Simulation summary

- Pd2AgAs [Cmcm]: DFT (r2SCAN) per-atom electron population of the occupied As(4p) states 3.5, centroid of the occupied As 4p PDOS (E_F = 0) -4.94 eV
- ScNiCu2 [I-4m2]: DFT (r2SCAN) per-atom electron population of the occupied Sc(3d) states 2.1, centroid of the occupied Sc 3d PDOS (E_F = 0) -2.60 eV, per-atom electron population of the occupied Ni(3d) states 8.9, centroid of the occupied Ni 3d PDOS (E_F = 0) -1.78 eV, per-atom electron population of the occupied Cu(3d) states 9.7, centroid of the occupied Cu 3d PDOS (E_F = 0) -3.51 eV
- Nb2FeRuAs2 [Pm]: DFT (r2SCAN) per-atom electron population of the occupied As(4s) states 1.5, centre of gravity of the occupied As 4s states with respect to the top of the valence band -11.93 eV, per-atom electron population of the occupied As(4p) states 3.6, centre of gravity of the occupied As 4p states with respect to the top of the valence band -4.21 eV
- Dy4Ir7Ge6 [Im-3m]: DFT (r2SCAN) per-atom electron population of the occupied Dy(5d) states 2.2, centroid of the occupied Dy 5d PDOS (E_F = 0) -3.54 eV, per-atom electron population of the occupied Ir(5d) states 8.0, centroid of the occupied Ir 5d PDOS (E_F = 0) -3.00 eV, per-atom electron population of the occupied Ge(4s) states 1.3, centroid of the occupied Ge 4s PDOS (E_F = 0) -9.45 eV
- CsHIF7 [P-1]: DFT (r2SCAN) per-atom electron population of the occupied Cs(5p) states 6.0, centre of gravity of the occupied Cs 5p states with respect to the top of the valence band -4.54 eV, per-atom electron population of the occupied H(1s) states 0.3, centre of gravity of the occupied H 1s states with respect to the top of the valence band -5.49 eV, per-atom electron population of the occupied I(5p) states 1.8, centre of gravity of the occupied I 5p states with respect to the top of the valence band -6.10 eV
- AgBiMgTe3 [P21/m]: r2SCAN+rVV10 per-atom electron population of the occupied Ag(4d) states 9.9, centroid of the occupied Ag 4d PDOS (E_F = 0) -4.60 eV, per-atom electron population of the occupied Bi(6s) states 2.0, centroid of the occupied Bi 6s PDOS (E_F = 0) -11.67 eV, per-atom electron population of the occupied Bi(6p) states 2.6, per-atom electron population of the occupied Te(5s) states 1.9
- TiMnPt6 [P4/mmm]: DFT (r2SCAN) per-atom electron population of the occupied Ti(3d) states 2.8, centroid of the occupied Ti 3d PDOS (E_F = 0) -3.03 eV, per-atom electron population of the occupied Mn(3d) states 5.4, centroid of the occupied Mn 3d PDOS (E_F = 0) -2.94 eV, per-atom electron population of the occupied Pt(5d) states 9.0, centroid of the occupied Pt 5d PDOS (E_F = 0) -3.64 eV
- Sr3HfRuO7 [I4mm]: DFT (r2SCAN) per-atom electron population of the occupied Hf(5d) states 1.8, centroid of the occupied Hf 5d PDOS (E_F = 0) -4.85 eV, per-atom electron population of the occupied Ru(4d) states 5.9, centroid of the occupied Ru 4d PDOS (E_F = 0) -4.10 eV, per-atom electron population of the occupied O(2p) states 5.1, centroid of the occupied O 2p PDOS (E_F = 0) -3.79 eV
- ordered Ba1.5Sr0.5Pt [C2/m]: r2SCAN+rVV10 per-atom electron population of the occupied Ba(5p) states 6.0, centroid of the occupied Ba 5p PDOS (E_F = 0) -14.07 eV, per-atom electron population of the occupied Pt(5d) states 9.5, centroid of the occupied Pt 5d PDOS (E_F = 0) -2.94 eV
- La3YBi2 [P-4m2]: r2SCAN+rVV10 per-atom electron population of the occupied La(5d) states 2.2, centroid of the occupied La 5d PDOS (E_F = 0) -1.57 eV, per-atom electron population of the occupied La(4f) states 0.1, centroid of the occupied La 4f PDOS (E_F = 0) -1.38 eV, per-atom electron population of the occupied Y(4d) states 2.0, centroid of the occupied Y 4d PDOS (E_F = 0) -1.25 eV
- Rb3ZnSn4 [Pmmn]: DFT (r2SCAN) per-atom electron population of the occupied Rb(4p) states 6.0, centroid of the occupied Rb 4p PDOS (E_F = 0) -13.12 eV, per-atom electron population of the occupied Zn(3d) states 10, centroid of the occupied Zn 3d PDOS (E_F = 0) -7.96 eV, per-atom electron population of the occupied Sn(5s) states 1.7, centroid of the occupied Sn 5s PDOS (E_F = 0) -7.27 eV
- Pb4O2SBr2 [C2/m]: r2SCAN+rVV10 per-atom electron population of the occupied S(3p) states 4.7, centre of gravity of the occupied S 3p states with respect to the top of the valence band -2.03 eV, per-atom electron population of the occupied Br(4p) states 5.4, centre of gravity of the occupied Br 4p states with respect to the top of the valence band -2.37 eV
- SrLa2HfO6 [R3]: DFT (r2SCAN) per-atom electron population of the occupied O(2p) states 4.9, centre of gravity of the occupied O 2p states with respect to the top of the valence band -1.40 eV
- Li2PtAu5 [I4/mmm]: DFT (r2SCAN) per-atom electron population of the occupied Pt(5d) states 9.3, centroid of the occupied Pt 5d PDOS (E_F = 0) -2.43 eV, per-atom electron population of the occupied Au(5d) states 9.7, centroid of the occupied Au 5d PDOS (E_F = 0) -4.41 eV
- KVS3 [P21/m]: r2SCAN+rVV10 per-atom electron population of the occupied K(3p) states 6.0, centroid of the occupied K 3p PDOS (E_F = 0) -13.29 eV, per-atom electron population of the occupied V(3d) states 3.7, centroid of the occupied V 3d PDOS (E_F = 0) -3.04 eV, per-atom electron population of the occupied S(3p) states 4.6, centroid of the occupied S 3p PDOS (E_F = 0) -2.57 eV
- YHf2Ga4 [I4/mmm]: DFT (r2SCAN) per-atom electron population of the occupied Ga(4p) states 2.2, centroid of the occupied Ga 4p PDOS (E_F = 0) -2.92 eV
- YNbFe2 [P4/mmm]: DFT (r2SCAN) per-atom electron population of the occupied Y(4d) states 2.3, centroid of the occupied Y 4d PDOS (E_F = 0) -1.77 eV, per-atom electron population of the occupied Nb(4d) states 4.5, centroid of the occupied Nb 4d PDOS (E_F = 0) -2.43 eV, per-atom electron population of the occupied Fe(3d) states 6.7, centroid of the occupied Fe 3d PDOS (E_F = 0) -2.61 eV
- C12H11CdN9O3 [C2]: r2SCAN+rVV10 per-atom electron population of the occupied N(2p) states 3.7, centre of gravity of the occupied N 2p states with respect to the top of the valence band -3.46 eV, per-atom electron population of the occupied H(1s) states 0.6, centre of gravity of the occupied H 1s states with respect to the top of the valence band -5.80 eV
- Sc5Co2Zn [I4/mcm]: DFT (r2SCAN) per-atom electron population of the occupied Sc(3d) states 1.9, centroid of the occupied Sc 3d PDOS (E_F = 0) -1.55 eV, per-atom electron population of the occupied Co(3d) states 8.0, centroid of the occupied Co 3d PDOS (E_F = 0) -1.74 eV, per-atom electron population of the occupied Zn(3d) states 9.9, centroid of the occupied Zn 3d PDOS (E_F = 0) -7.22 eV
- SrAuScS3 [Pnma]: DFT (r2SCAN) per-atom electron population of the occupied Au(5d) states 9.6, centre of gravity of the occupied Au 5d states with respect to the top of the valence band -4.37 eV, per-atom electron population of the occupied Sc(3d) states 1.6, per-atom electron population of the occupied S(3p) states 5.0, centre of gravity of the occupied S 3p states with respect to the top of the valence band -3.21 eV
- Ba2IrCuGa6 [R-3m]: DFT (r2SCAN) per-atom electron population of the occupied Ga(4s) states 1.2, centroid of the occupied Ga 4s PDOS (E_F = 0) -6.47 eV, per-atom electron population of the occupied Ga(4p) states 2.3, centroid of the occupied Ga 4p PDOS (E_F = 0) -3.22 eV
- Y3Rh2Si2 [Pbcm]: DFT (r2SCAN) per-atom electron population of the occupied Y(4d) states 2.0, centroid of the occupied Y 4d PDOS (E_F = 0) -2.41 eV, per-atom electron population of the occupied Rh(4d) states 8.4, centroid of the occupied Rh 4d PDOS (E_F = 0) -3.00 eV, per-atom electron population of the occupied Si(3p) states 3.0, centroid of the occupied Si 3p PDOS (E_F = 0) -2.98 eV
- K2ThMo3O12 [C2/c]: DFT (r2SCAN) per-atom electron population of the occupied K(3p) states 6.0, centre of gravity of the occupied K 3p states with respect to the top of the valence band -11.25 eV, per-atom electron population of the occupied Th(6d) states 1.3, centre of gravity of the occupied Th 6d states with respect to the top of the valence band -3.65 eV, per-atom electron population of the occupied Th(5f) states 0.6, centre of gravity of the occupied Th 5f states with respect to the top of the valence band -2.43 eV
- CaMg4Rh [Pmma]: DFT (r2SCAN) per-atom electron population of the occupied Rh(4d) states 9.1, centroid of the occupied Rh 4d PDOS (E_F = 0) -2.14 eV